formula, system, functional, remark, result
"borosilicate glass (Si30B8O72 model, Si:B = 15:4)", "reaction B-O + HF → B-F + H-O of one molecule with one B-O bond, at the bond with the lowest transition state found", rev-vdW-DF2 on r²SCAN+rVV10 geometries, "barely checked against measurements; the glass is a bond-switching model; probably about 0.2 eV too low, to judge by coupled cluster on molecules", activation barrier (from the molecule's lowest state beside the bond) 0.82 eV
gas-phase dissociative ionization e⁻ + MeCH=NH → HCNH + CH3⁺ + 2 e⁻, parent molecule: ethanimine, r²SCAN-D4//ωB97X-D3(BJ), -, thermochemical threshold energy at 0 K 13.67 eV
noncentrosymmetric orthorhombic Pca2₁ polymorph of HfO2, "(011) film at -1% biaxial strain, single domain, axis 1 the long one and 3 along the polarization as counted from fluorite", r²SCAN+rVV10, not checked against measurements, piezoelectric constant e33 -1.39 C/m²; piezoelectric constant e31 -1.22 C/m²; piezoelectric constant e32 -1.35 C/m²; piezoelectric constant e15 -0.12 C/m²; piezoelectric constant e24 0.70 C/m²
supported Bi_5 cluster on a single layer of MoS2, unreacted with the surface, GGA-PBEsol, the same calculation in r2SCAN+rVV10 missed its lab check, energy of the heaped or upright form less the flat-lying form -1.11 eV
OH-terminated α-cristobalite SiO2(101) bearing 4.9 single Si–OH groups per square nanometer, "O atom (in Cl3GeH2HfO3; bonded to Ge and Hf) of the adsorbed product of the step Ge-O-H* + HfCl4 → Ge-O-HfCl3* + HCl (earlier: GeCl4 binds at O-H and loses Cl as HCl, then H2O replaces the grafted group's Cl with OH, releasing HCl (three times)), coverage 0.61 per nm²", r²SCAN+rVV10, the product may have lower forms, bond length O-Ge 1.74 Å; bond length O-Hf 1.92 Å; height above the adsorbate-free surface's top heavy atom 2.2 Å
"HfO2:(Gd,F) in the polar Pca2₁ phase, 3.12% cation-site Gd and 1.56% anion-site F", "stress-free, one quasi-random Hf31GdO63F cell", HSE, not checked against measurements, mean optical permittivity 4.38
gas-phase dissociative ionization e⁻ + Ru(allyl)(CO) → Ru(CO)⁺ + allyl + 2 e⁻, -, r²SCAN-D4//ωB97X-D3(BJ), not checked against measurements, thermochemical threshold energy at 0 K 10.58 eV
pristine W(110), "reaction MoCl5 → MoCl4* + Cl* at a full inhibitor layer of acetylacetone (enol) (bound by Hacac → C5H7O2* + ½ H2; 2.7 per nm²), 1.48 nm² cell", rev-vdW-DF2//r²SCAN+rVV10, "not checked against measurements; an unconfirmed saddle; other bonds change too; the inhibitors move aside, over an unknown barrier", "transition-state energy (relative to the separated reactants) -0.43 eV; activation barrier (from the adsorbed state) 0.75 eV; shift of the transition-state energy by the inhibitor (inhibited less uninhibited surface, each at its best site) 5.71 eV"